{"formula": "Al in place of Hf at the 180° domain wall on (100) in polar orthorhombic (Pca21) HfO2", "case": "with the tetragonal pattern reversed and the polar layers in register, charge -1, defect at (0, 0, 0) of the non-polar parent's cell, one defect per 51 Å² of wall, wall moving with oxygen crossing the cation plane", "xc": "HSE06 on r²SCAN+rVV10 geometries", "remark": "not checked against measurements", "barrier to domain-wall motion in the defect-free reference, same wall area [eV]": 0.097}
{"formula": "Sc-for-Ga and O-for-N co-substitution pair at the (21-30) 180° domain wall of wurtzite-structure GaN", "case": "IDB* inversion domain boundary, kinks every 2½ unit cells, wall step by motion of these kinks, defect charge +1, positions (0.333, 0.667, 0) and (-0.333, 0.333, 0) in units of the nonpolar parent's lattice vectors, 1 defect per 87 Å² of wall", "xc": "HSE06 on r²SCAN+rVV10 geometries", "remark": "not checked against measurements", "barrier to domain-wall motion in the defect-free reference, same wall area [eV]": 1.137}
{"formula": "substitutional aluminum at the Hf site in the 180° polarization domain wall lying on (010) in Pca2_1 Hf0.5Zr0.5O2", "case": "with the tetragonal pattern kept and the polar layers in register, cations ordered in planes that alternate along c, at +1% biaxial strain across the polar axis, charge -1, defect at (0, 0, 0) of the non-polar parent's cell, one defect per 53 Å² of wall, wall moving with oxygen staying in its cation tetrahedron", "xc": "LDA on r²SCAN+rVV10 geometries", "remark": "not checked against measurements", "barrier to domain-wall motion in the defect-free reference, same wall area [eV]": 0.138}
{"formula": "proton bound to O at the 180° domain wall on (11-20) in R3c LiNbO3", "case": "Y wall, q = +1, defect at rhombohedral fractional coordinates (0.875, 0.25, 0.625) of the non-polar parent, wall area per defect 82 Å²", "xc": "PBEsol on r²SCAN+rVV10 geometries", "remark": "not checked against measurements", "barrier to domain-wall motion in the defect-free reference, same wall area [eV]": 0.172}
{"formula": "N in place of O at the 180° domain wall on (11-20) in R3c LiNbO3", "case": "the Y wall, charge -1, defect at (0.625, 0.875, 0.25) of the non-polar parent's rhombohedral cell, one defect per 82 Å² of wall", "xc": "r²SCAN+rVV10", "remark": "not checked against measurements", "barrier to domain-wall motion in the defect-free reference, same wall area [eV]": 0.212}
{"formula": "180° domain wall on (100) in tetragonal BaTiO3 containing a Ba vacancy", "case": "coherently strained on SrTiO3, defect in the -2 charge state at (0, 0, 0) of the non-polar reference cell, areal defect density on the wall 1/65 Å⁻², flat-wall migration", "xc": "r²SCAN+rVV10", "remark": "not checked against measurements", "barrier to domain-wall motion in the defect-free reference, same wall area [eV]": 0.296}
{"formula": "tetragonal PbTiO3 with Al replacing Ti at a head-to-tail 90° (101) domain wall", "case": "defect of charge -1 located at (0.5, 0.5, 0.5) in the paraelectric parent cell, one per 89 Å² of wall area", "xc": "r²SCAN+rVV10", "remark": "not checked against measurements; a lower bound", "barrier to domain-wall motion in the defect-free reference, same wall area [eV]": 0.043}
{"formula": "substitutional Hf on the Al site at the 180° domain wall lying in the (21-30) plane of wurtzite AlN", "case": "IDB* wall with one kink per 2.5 unit cells, moving by kink propagation, q = +1, wall area per defect 82 Å²", "xc": "HSE06 on r²SCAN+rVV10 geometries", "remark": "not checked against measurements", "barrier to domain-wall motion in the defect-free reference, same wall area [eV]": 1.011}
{"formula": "a vacancy of N at the 180° domain wall on (10-10) in wurtzite AlN", "case": "the zigzag inversion boundary IDB*, at +4% biaxial strain across the polar axis, charge +1, one defect per 94 Å² of wall, wall moving held flat", "xc": "r²SCAN+rVV10", "remark": "not checked against measurements", "barrier to domain-wall motion in the defect-free reference, same wall area [eV]": 2.007}
{"formula": "(La_Hf, V_O) defect pair at the 180° domain wall parallel to (100) in the polar orthorhombic Pca2₁ phase of Hf0.5Zr0.5O2", "case": "with the tetragonal pattern reversed and the polar layers in register, cations ordered in planes that alternate along c, charge +1, defect at (0, 0, 0) and (0.25, -0.25, 0.25) of the non-polar parent's cell, 3-fold O site, one defect per 51 Å² of wall, wall moving with oxygen crossing the cation plane", "xc": "r²SCAN on r²SCAN+rVV10 geometries", "remark": "not checked against measurements", "barrier to domain-wall motion in the defect-free reference, same wall area [eV]": 0.105}
{"formula": "interstitial O at the 180° domain wall on (010) in polar orthorhombic (Pca21) HfO2", "case": "wall without tetragonal-mode reversal or polar-layer shift, moving with O kept inside its cation tetrahedron, one q = -2 defect per 53 Å² of wall, located at (0, 0, 0.5) in the non-polar parent cell", "xc": "HSE06 on r²SCAN+rVV10 geometries", "remark": "not checked against measurements", "barrier to domain-wall motion in the defect-free reference, same wall area [eV]": 0.254}
{"formula": "substitutional O on the N site at the 180° domain wall lying in the (10-10) plane of wurtzite AlN", "case": "IDB* zigzag wall, q = +1, 93 Å² of wall per defect, wall kept planar as it moves", "xc": "HSE06 on r²SCAN+rVV10 geometries", "remark": "not checked against measurements", "barrier to domain-wall motion in the defect-free reference, same wall area [eV]": 3.071}
{"formula": "(Al_Zr, V_O) defect pair at the 180° domain wall parallel to (100) in the polar orthorhombic Pca2₁ phase of ZrO2", "case": "with the tetragonal pattern reversed and the polar layers in register, charge +1, defect at (0, 0, 0) and (0.25, -0.25, 0.25) of the non-polar parent's cell, 3-fold O site, one defect per 51 Å² of wall, wall moving with oxygen crossing the cation plane", "xc": "LDA on r²SCAN+rVV10 geometries", "remark": "not checked against measurements", "barrier to domain-wall motion in the defect-free reference, same wall area [eV]": 0.103}
{"formula": "substitutional nitrogen at the O site in the 180° polarization domain wall lying on (100) in Pca2_1 Hf0.5Zr0.5O2", "case": "with the tetragonal pattern reversed and the polar layers in register, cations ordered in planes that alternate along c, charge -1, defect at (0.25, 0.25, 0.25) of the non-polar parent's cell, 4-fold O site, one defect per 51 Å² of wall, wall moving with oxygen crossing the cation plane", "xc": "PBEsol on r²SCAN+rVV10 geometries", "remark": "not checked against measurements", "barrier to domain-wall motion in the defect-free reference, same wall area [eV]": 0.116}
{"formula": "(Y_Zr, V_O) defect pair at the 180° domain wall parallel to (100) in the polar orthorhombic Pca2₁ phase of ZrO2", "case": "with the tetragonal pattern reversed and the polar layers in register, charge +1, defect at (0, 0, 0) and (0.25, -0.25, -0.25) of the non-polar parent's cell, 3-fold O site, one defect per 51 Å² of wall, wall moving with oxygen crossing the cation plane", "xc": "r²SCAN on r²SCAN+rVV10 geometries", "remark": "not checked against measurements", "barrier to domain-wall motion in the defect-free reference, same wall area [eV]": 0.071}
{"formula": "N in place of O at the head-to-tail 90° domain wall on (011) in polar orthorhombic (Pca21) HfO2", "case": "a twin that exchanges b and c, by the operation (a,c,b), charge -1, defect at (0.25, 0.75, 0.75) of the non-polar parent's cell, 3-fold O site, one defect per 74 Å² of wall, wall moving with oxygen staying in its cation tetrahedron", "xc": "LDA on r²SCAN+rVV10 geometries", "remark": "not checked against measurements", "barrier to domain-wall motion in the defect-free reference, same wall area [eV]": 0.088}